Calculated properties

Q: What does transition-state theory on optB88-vdW//r²SCAN+rVV10 give for the reaction N-H* + Ru(acac)2(CO)2 → N-Ru(acac)(CO)2* + Hacac (Ru(acac)2(CO)2 = bis(acetylacetonato)dicarbonylruthenium) on a-Si3N4 with an areal density of 4.3 per nm² for NH2 and 4.3 per nm² for NH (A = 2.33 nm², P = 10 Pa) (remark: r2SCAN+rVV10 missed its lab check on sticking probabilities; its edge-sharing tetrahedra may be unusually reactive; one patch of a glass that a learned potential made; the saddle may be that of another motion; the slab has a lower form)?
A: The Arrhenius parameter E_a for the rate constant from the adsorbed state at 250 °C is 1.29 eV, the log10(k/s⁻¹) from the adsorbed state at 250 °C is 0.0, the common logarithm of the rate coefficient for the reverse process (per second) at 250 °C is 10.9 and the log10 of the fraction of impinging molecules that react at 250 °C is -10.1.

Q: What does transition-state theory on HSE06-D3(BJ)//r²SCAN+rVV10 give for the reaction O-H* + HfCl4 → O-HfCl3* + HCl at a full inhibitor layer of FC6H4NH2 (bound by FC6H4NH2 + OH* → C6H5NF* + H2O; 3.3 per nm²) on a-HfO2 (6.7 OH/nm²) (A = 1.19 nm², P = 10 Pa) (remark: not checked against measurements; from a constrained structure, not a true saddle; one patch of a glass that a learned potential made; the top may be a constrained point on the way into the layer; with estimated vibrations)?
A: The Arrhenius parameter E_a for the rate constant from the adsorbed state at 250 °C is 0.30 eV, the log10(k/s⁻¹) from the adsorbed state at 250 °C is 10.9 and the log10 of the fraction of impinging molecules that react at 250 °C is -0.6.

Task: estimate the transition-state theory on r²SCAN+rVV10 result for the reaction MoCl5 → MoCl4* + Cl* at a full inhibitor layer of butanethiol (bound by BuSH → C4H9S* + ½ H2; 5.6 per nm²), less one molecule per cell, on clean Cu(110) (A = 1.08 nm², P = 10 Pa) (remark: not checked against measurements; from a constrained structure, not a true saddle; the adsorbed precursor is ionized, so this holds only at about one per cell; the inhibitors move aside, over an unknown barrier; the top may be a constrained point on the way into the layer; with estimated vibrations).
Answer: Arrhenius parameter E_a for the rate constant from the adsorbed state at 400 °C 0.21 eV, log10 of the first-order pre-exponential factor for reaction of the adsorbed species in s⁻¹ at 400 °C 12.2 and log10(k/s⁻¹) from the adsorbed state at 400 °C 10.6

Q: What does transition-state theory on r²SCAN+rVV10 give for the reaction Ru(tmm)(CO)3 → Ru(tmm)(CO)2* + CO* (Ru(tmm)(CO)3 = tricarbonyl(trimethylenemethane)ruthenium) at a full inhibitor layer of (dimethylamino)trimethylsilane (bound by SiMe3(NMe2) → SiC3H9* + C2H6N*; 1.2 per nm²), less one molecule per cell, on W(110) + (2×1)-O(3-fold hollow) at θ = 1/2 (A = 1.70 nm², P = 10 Pa) (remark: not checked against measurements; from a constrained structure, not a true saddle; other bonds change too; the top may be a constrained point on the way into the layer; with estimated vibrations)?
A: The Arrhenius parameter E_a for the rate constant from the adsorbed state at 250 °C is 0.42 eV, the log10 of the first-order pre-exponential factor for reaction of the adsorbed species in s⁻¹ at 250 °C is 12.1, the log10(k/s⁻¹) from the adsorbed state at 250 °C is 8.0, the common logarithm of the rate coefficient for the reverse process (per second) at 250 °C is 9.1 and the log10 of the gross forward rate per site in s⁻¹ at 250 °C, not corrected for the reverse reaction is 1.1.